Calculations on an isolated Sc solute atom in GaZr2C MAX phase with r2SCAN meta-GGA yield a heat of solution of Sc of -0.52 eV, a heat of solution of Sc at saturation of 0.32 eV and a change of volume by one atom of Sc of 0.8 Å³. Calculations on an isolated Sc solute atom in B19 IrMo with r2SCAN meta-GGA yield a heat of solution of Sc of -0.49 eV, a heat of solution of Sc at saturation of 1.35 eV and a change of volume by one atom of Sc of 3.8 Å³.